1. gaseous In(SH)3, name: tris(sulfanyl)indium: G0W0@ωB97X-D3(BJ)//ωB97X-D3(BJ) IE of occupied level 1, numbered from the top with degenerate levels merged 9.9 eV
2. gaseous CH2F, name: fluoromethyl radical: G0W0@ωB97X-D3(BJ)//ωB97X-D3(BJ) (remark: not checked against measurements) IE of occupied level 1, numbered from the top with degenerate levels merged 9.5 eV, IE of occupied level 2, numbered from the top with degenerate levels merged 14.2 eV, IE of occupied level 3, numbered from the top with degenerate levels merged 16.1 eV, IE of occupied level 4, numbered from the top with degenerate levels merged 17.1 eV, IE of occupied level 5, numbered from the top with degenerate levels merged 17.8 eV, IE of occupied level 6, numbered from the top with degenerate levels merged 18.2 eV
3. gaseous SbMe3, name: trimethylantimony: G0W0@ωB97X-D3(BJ)//ωB97X-D3(BJ) IE of occupied level 1, numbered from the top with degenerate levels merged 8.5 eV
4. gaseous ZrMeF3, name: trifluoro(methyl)zirconium: G0W0@ωB97X-D3(BJ)//ωB97X-D3(BJ) (remark: not checked against measurements) IE of occupied level 1, numbered from the top with degenerate levels merged 10.7 eV, IE of occupied level 2, numbered from the top with degenerate levels merged 14.4 eV, IE of occupied level 3, numbered from the top with degenerate levels merged 15.0 eV, IE of occupied level 4, numbered from the top with degenerate levels merged 15.6 eV, IE of occupied level 5, numbered from the top with degenerate levels merged 16.0 eV, IE of occupied level 6, numbered from the top with degenerate levels merged 22.2 eV
5. gaseous ReMe, name: methylrhenium: G0W0@ωB97X-D3(BJ)//ωB97X-D3(BJ) (remark: not checked against measurements) IE of occupied level 1, numbered from the top with degenerate levels merged 6.6 eV, IE of occupied level 2, numbered from the top with degenerate levels merged 8.7 eV, IE of occupied level 3, numbered from the top with degenerate levels merged 9.2 eV, IE of occupied level 4, numbered from the top with degenerate levels merged 11.0 eV, IE of occupied level 5, numbered from the top with degenerate levels merged 11.5 eV, IE of occupied level 6, numbered from the top with degenerate levels merged 14.2 eV
6. gaseous ZnH(hmds), name: (bis(trimethylsilyl)amido)hydridozinc: G0W0@ωB97X-D3(BJ)//ωB97X-D3(BJ) IE of occupied level 1, numbered from the top with degenerate levels merged 8.9 eV
7. gaseous POCl, name: chlorooxophosphorus: G0W0@ωB97X-D3(BJ)//ωB97X-D3(BJ) IE of occupied level 1, numbered from the top with degenerate levels merged 11.3 eV, IE of occupied level 2, numbered from the top with degenerate levels merged 12.5 eV, IE of occupied level 3, numbered from the top with degenerate levels merged 14.4 eV, IE of occupied level 4, numbered from the top with degenerate levels merged 15.4 eV, IE of occupied level 5, numbered from the top with degenerate levels merged 18.9 eV
8. gaseous GeMe3(CF3), name: trimethyl(trifluoromethyl)germane: G0W0@ωB97X-D3(BJ)//ωB97X-D3(BJ) IE of occupied level 1, numbered from the top with degenerate levels merged 11.2 eV, IE of occupied level 2, numbered from the top with degenerate levels merged 11.2 eV, IE of occupied level 3, numbered from the top with degenerate levels merged 14.3 eV, IE of occupied level 4, numbered from the top with degenerate levels merged 14.4 eV, IE of occupied level 5, numbered from the top with degenerate levels merged 14.6 eV, IE of occupied level 6, numbered from the top with degenerate levels merged 14.7 eV
9. gaseous GeClBr, name: bromochlorogermylene: G0W0@ωB97X-D3(BJ)//ωB97X-D3(BJ) IE of occupied level 1, numbered from the top with degenerate levels merged 10.2 eV, IE of occupied level 2, numbered from the top with degenerate levels merged 10.8 eV, IE of occupied level 3, numbered from the top with degenerate levels merged 11.1 eV, IE of occupied level 4, numbered from the top with degenerate levels merged 12.4 eV, IE of occupied level 5, numbered from the top with degenerate levels merged 13.1 eV, IE of occupied level 6, numbered from the top with degenerate levels merged 17.1 eV
10. gaseous TiF2, name: titanium difluoride: G0W0@ωB97X-D3(BJ)//ωB97X-D3(BJ) (remark: not checked against measurements) IE of occupied level 1, numbered from the top with degenerate levels merged 7.9 eV, IE of occupied level 2, numbered from the top with degenerate levels merged 9.4 eV, IE of occupied level 3, numbered from the top with degenerate levels merged 14.3 eV, IE of occupied level 4, numbered from the top with degenerate levels merged 14.7 eV, IE of occupied level 5, numbered from the top with degenerate levels merged 15.6 eV, IE of occupied level 6, numbered from the top with degenerate levels merged 35.2 eV
11. gaseous IrCp(OH2), name: aqua(cyclopentadienyl)iridium: G0W0@ωB97X-D3(BJ)//ωB97X-D3(BJ) (remark: not checked against measurements; a ground state's spin is unsure) IE of occupied level 1, numbered from the top with degenerate levels merged 5.8 eV, IE of occupied level 2, numbered from the top with degenerate levels merged 6.1 eV, IE of occupied level 3, numbered from the top with degenerate levels merged 6.7 eV, IE of occupied level 4, numbered from the top with degenerate levels merged 6.9 eV, IE of occupied level 5, numbered from the top with degenerate levels merged 7.4 eV, IE of occupied level 6, numbered from the top with degenerate levels merged 7.6 eV
12. gaseous PF4, name: phosphorus tetrafluoride: G0W0@ωB97X-D3(BJ)//ωB97X-D3(BJ) (remark: not checked against measurements) IE of occupied level 1, numbered from the top with degenerate levels merged 10.8 eV, IE of occupied level 2, numbered from the top with degenerate levels merged 16.0 eV, IE of occupied level 3, numbered from the top with degenerate levels merged 16.3 eV, IE of occupied level 4, numbered from the top with degenerate levels merged 16.8 eV, IE of occupied level 5, numbered from the top with degenerate levels merged 17.3 eV, IE of occupied level 6, numbered from the top with degenerate levels merged 17.6 eV
13. gaseous Ti(NEt2)4, name: tetrakis(diethylamido)titanium: G0W0@ωB97X-D3(BJ)//ωB97X-D3(BJ) (remark: not checked against measurements) IE of occupied level 1, numbered from the top with degenerate levels merged 7.4 eV, IE of occupied level 2, numbered from the top with degenerate levels merged 8.2 eV, IE of occupied level 3, numbered from the top with degenerate levels merged 10.2 eV, IE of occupied level 4, numbered from the top with degenerate levels merged 10.3 eV, IE of occupied level 5, numbered from the top with degenerate levels merged 10.6 eV, IE of occupied level 6, numbered from the top with degenerate levels merged 11.8 eV
14. gaseous HfCl(NH2), name: amidochlorohafnium: G0W0@ωB97X-D3(BJ)//ωB97X-D3(BJ) (remark: not checked against measurements; the spin-orbit correction may lower a closed shell slightly too much) IE of occupied level 1, numbered from the top with degenerate levels merged 7.1 eV, IE of occupied level 2, numbered from the top with degenerate levels merged 10.5 eV, IE of occupied level 3, numbered from the top with degenerate levels merged 11.8 eV, IE of occupied level 4, numbered from the top with degenerate levels merged 12.5 eV, IE of occupied level 5, numbered from the top with degenerate levels merged 14.1 eV, IE of occupied level 6, numbered from the top with degenerate levels merged 16.8 eV
15. gaseous ZrO2, name: zirconium dioxide: G0W0@ωB97X-D3(BJ)//ωB97X-D3(BJ) (remark: not checked against measurements) IE of occupied level 1, numbered from the top with degenerate levels merged 9.1 eV, IE of occupied level 2, numbered from the top with degenerate levels merged 9.9 eV, IE of occupied level 3, numbered from the top with degenerate levels merged 10.4 eV, IE of occupied level 4, numbered from the top with degenerate levels merged 10.9 eV, IE of occupied level 5, numbered from the top with degenerate levels merged 11.0 eV, IE of occupied level 6, numbered from the top with degenerate levels merged 11.5 eV
16. gaseous WO2F2, name: difluorodioxotungsten: G0W0@ωB97X-D3(BJ)//ωB97X-D3(BJ) (remark: not checked against measurements) IE of occupied level 1, numbered from the top with degenerate levels merged 12.3 eV, IE of occupied level 2, numbered from the top with degenerate levels merged 13.5 eV, IE of occupied level 3, numbered from the top with degenerate levels merged 14.0 eV, IE of occupied level 4, numbered from the top with degenerate levels merged 14.7 eV, IE of occupied level 5, numbered from the top with degenerate levels merged 15.3 eV, IE of occupied level 6, numbered from the top with degenerate levels merged 16.3 eV